Calculated properties

[PET-OMat-S (machine-learned potential)] TiW7 (P-4m2), Zr incorporated on the Ti sublattice, sublattice concentration 1/4: substitution energy = 0.66 eV
[r²SCAN] Pb7S3Se4 (C2/m), Cl incorporated on the S sublattice (site 1 of 2), sublattice concentration 1/9: substitution energy = -0.16 eV
[r2SCAN+rVV10] Cl4K2RbTl (P2/m), Se incorporated on the Cl sublattice (next to 3 K, 1 Rb and 2 Tl), sublattice concentration 1/16 (remark: doubtful: it includes the strain energy of another functional's geometry): substitution energy = 3.12 eV
[HSE] CaMg4Rh (Pmma), Ag incorporated on the Mg sublattice (6-fold site), sublattice concentration 1/16: substitution energy = 0.10 eV
[PET-OMAD-S (machine-learned potential)] chalcopyrite ZnSnAs2 (I-42d), Cu substituting for Zn, 1 in 8: substitution energy = 0.71 eV
[GGA-PBEsol] CSi4 (Imm2), Ga incorporated on the Si sublattice (site 2 of 5), sublattice concentration 1/40 (remark: doubtful: it relaxed to a cell whose proportions differ from the given one's by over 8%): substitution energy = 0.55 eV
[SOGGA] PoTi (P6_3/mmc), Sn incorporated on the Po sublattice, sublattice concentration 1/18 (remark: doubtful: it includes the strain energy of another functional's geometry): substitution energy = 0.80 eV
[GGA-PBEsol] As2O3, Ge substituting for As (site 2 of 2) in a sheet, 1 in 8: substitution energy = 0.57 eV
[PET-OMat-S+D3(BJ) (machine-learned potential)] CdHgZnS3 (P1), Ga substituting for Zn, 1 in 4: substitution energy = 0.31 eV
[SOGGA] Cu2ZnSnS4 (Pmn21), O substituting for S (site 3 of 3), 1 in 16 (remark: doubtful: it includes the strain energy of another functional's geometry): substitution energy = -0.54 eV
[MS1] Al2IrV (Fm-3m), Pt incorporated on the Ir sublattice, sublattice concentration 1/8 (remark: doubtful: it includes the strain energy of another functional's geometry): substitution energy = -0.60 eV
[GAM] Fe5Ge3Mn (P-31m), Co incorporated on the Mn sublattice (8-fold site), sublattice concentration 1/4 (remark: doubtful: it includes the strain energy of another functional's geometry): substitution energy = -0.54 eV
[r²SCAN] cubic barium zirconium oxide, Sc incorporated on the Ba sublattice, sublattice concentration 1/8 (remark: doubtful): substitution energy = 2.45 eV
[GGA-PBEsol] NbSi8W3 (P4/mmm), As incorporated on the Si sublattice (site 4 of 4), sublattice concentration 1/32: substitution energy = 0.32 eV
[r²SCAN] Y10In3Te3 (P-62m), Br substituting for Te, 1 in 6: substitution energy = 1.14 eV
[MACE-MPA-0 (machine-learned potential)] AlCuHfRh (F-43m), Sc incorporated on the Hf sublattice, sublattice concentration 1/8: substitution energy = -0.15 eV